{"compound": "TlInF4", "space_group": "C2/c", "method": "r²SCAN", "bulk modulus [GPa]": 28}